Task: estimate the DFT (PBE) result for F substituting for O in cubic Ag2O (space group Pn-3m) (1 in 8) (remark: doubtful).
Answer: substitution energy -0.44 eV

Task: estimate the SevenNet-0 (machine-learned potential) result for As substituting for O (site 2 of 3) in ZrTi3O8 (space group C222) (1 in 24).
Answer: substitution energy 6.57 eV

Q: What does PET-OMat-S (machine-learned potential) give for Cd substituting for As (CdAs) in trigonal K2As2SnS6 (space group No. 147) (1 in 6)?
A: The substitution energy is 0.84 eV.

Q: What does DFT (LDA) give for Al substituting for Hg (AlHg) (site 1 of 2) in orthorhombic MgHg4Te5 (space group No. 22) (1 in 12) (remark: doubtful: it includes the strain energy of another functional's geometry)?
A: The substitution energy is -0.07 eV.

Task: estimate the DFT (PBEsol) result for Ni substituting for Pt in Pt2Si (space group Fmmm) (under +1.2% of biaxial strain in the (110) plane, 1 in 16).
Answer: substitution energy 0.58 eV

Q: What does r²SCAN+D3(BJ)-ATM give for Sn substituting for Al (SnAl) (site 2 of 4) in trigonal Al4Se3S (space group No. 156) (1 in 16)?
A: The substitution energy is 1.91 eV.

Task: estimate the DFT (PBEsol) result for Cd substituting for Li (CdLi) in rhombohedral LiNbS3 (space group No. 148) (1 in 6).
Answer: substitution energy 1.38 eV

Task: estimate the DFT (PBE) result for Ge substituting for Si (site 2 of 2) in Mg4SnSi3N8 (space group C2) (1 in 6).
Answer: substitution energy 2.15 eV

Task: estimate the MACE-MPA-0 (machine-learned potential) result for C substituting for N in wurtzite AlN (space group P63mc) (1 in 18).
Answer: substitution energy 3.54 eV

Q: What does MACE-MPA-0+D3(BJ) (machine-learned potential) give for Cr substituting for Mo (CrMo) (site 1 of 2) in trigonal W2Mo2S3Se5 (space group No. 156) (1 in 6)?
A: The substitution energy is 1.15 eV.

Q: What does PET-OMat-S (machine-learned potential) give for Nb substituting for Sn (NbSn) in cubic barium stannate (space group No. 221) (1 in 7)?
A: The substitution energy is -3.74 eV.

Task: estimate the DFT (PBEsol) result for Br substituting for Te (next to 1 Hf and 2 Zr) in a sheet of HfZrNbTe6 (1 in 18) (remark: doubtful).
Answer: substitution energy -0.88 eV

Task: estimate the DFT (PBEsol) result for Ti substituting for Zr (TiZr) in tetragonal Hf2ZrCN2 (space group No. 139) (1 in 5).
Answer: substitution energy 0.12 eV

Q: What does MACE-MPA-0+D3(BJ) (machine-learned potential) give for Ga substituting for Cd in NaCdSb (space group Pnma) (1 in 8)?
A: The substitution energy is 0.17 eV.

Q: What does WC give for In substituting for Mg (InMg) (next to 1 Se and 3 Te) in orthorhombic CdMg3SeTe3 (space group No. 25) (1 in 12) (remark: doubtful: it includes the strain energy of another functional's geometry)?
A: The substitution energy is 1.97 eV.

Q: What does DFT (LDA) give for La substituting for Sr in Sr2TiRuO6 (space group P4/mmm) (1 in 8)?
A: The substitution energy is -1.59 eV.

Q: What does vdW-DF-cx give for Zn substituting for Mn (ZnMn) in monoclinic NaMnO2 (sodium manganese dioxide) (space group No. 13) (1 in 8) (remark: doubtful: it includes the strain energy of another functional's geometry)?
A: The substitution energy is 1.28 eV.

Q: What does optB88-vdW give for Bi substituting for Mo (BiMo) in trigonal WMoSe3Te (space group No. 156) (1 in 4) (remark: doubtful: it includes the strain energy of another functional's geometry)?
A: The substitution energy is 4.21 eV.

Q: What does DFT (PBE) give for In substituting for Zn (InZn) in cubic Laves phase HfZn2 (1 in 16)?
A: The substitution energy is 0.36 eV.

Q: What does PET-OMat-S (machine-learned potential) give for La substituting for Ba (LaBa) in cubic barium fluoride (space group No. 225) (1 in 8)?
A: The substitution energy is 0.85 eV.

Q: What does DFT (LDA) give for Li substituting for Pt (LiPt) (4-fold site) in jacutingaite (Pt2HgSe3) (1 in 12)?
A: The substitution energy is 0.20 eV.

Q: What does SevenNet-l3i5 (machine-learned potential) give for In substituting for Si (InSi) in rhombohedral Li2Si (space group No. 166) (1 in 8)?
A: The substitution energy is 0.48 eV.

Task: estimate the DFT (PBEsol) result for Si substituting for In (SiIn) in indium antimonide-I (1 in 16) (remark: doubtful).
Answer: substitution energy 0.93 eV

Task: estimate the WC result for Ga substituting for Si (GaSi) in B20 ruthenium monosilicide (1 in 16) (remark: doubtful: it includes the strain energy of another functional's geometry).
Answer: substitution energy 0.84 eV

Task: estimate the DFT (PBEsol) result for vanadium substituting for Si (site 2 of 5) in rhombohedral Si5CGe4 (space group No. 160) (1 in 15).
Answer: substitution energy 2.61 eV

Q: What does DFT (r2SCAN) give for Al substituting for Cd (AlCd) in sphalerite-type cadmium telluride (1 in 16)?
A: The substitution energy is 1.20 eV.

Q: What does DFT (PBEsol) give for Si substituting for Al (SiAl) in orthorhombic Ag6AlBi (space group No. 25) (1 in 4) (remark: doubtful: it includes the strain energy of another functional's geometry)?
A: The substitution energy is 0.90 eV.

Task: estimate the AM05 result for W substituting for Mo (WMo) in cubic Laves phase ZrMo2 (1 in 16) (remark: doubtful: it includes the strain energy of another functional's geometry).
Answer: substitution energy 0.03 eV

Task: estimate the DFT (LDA) result for Sb substituting for Mg (SbMg) in tetragonal KMgScN2 (space group No. 115) (1 in 8) (remark: doubtful: it includes the strain energy of another functional's geometry).
Answer: substitution energy 3.62 eV

Q: What does PET-OMat-S (machine-learned potential) give for Hf substituting for Zr (HfZr) in cubic ZrTi3N4 (space group No. 221) (1 in 4)?
A: The substitution energy is -0.32 eV.

Task: estimate the vdW-DF-cx result for P substituting for S in Mg2SSe (space group C2/m) (under -2.4% of biaxial strain in the (11-20) plane ({110} on the underlying cubic axes), 1 in 9) (remark: doubtful: it includes the strain energy of another functional's geometry).
Answer: substitution energy 3.19 eV

Task: estimate the MACE-MPA-0 (machine-learned potential) result for Pt substituting for Au (PtAu) in rhombohedral AuInTe2 (space group No. 160) (1 in 7).
Answer: substitution energy 0.22 eV